Simulation summary

LDA predicts that InGaAs<sub>2</sub>O<sub>8</sub> [#5] (remark: doubtful: it includes the strain energy of another functional's geometry) has an excess enthalpy over a mechanical mixture of C2221 GaAsO<sub>4</sub> and C2221 InAsO<sub>4</sub> of 7.020 meV atom⁻¹.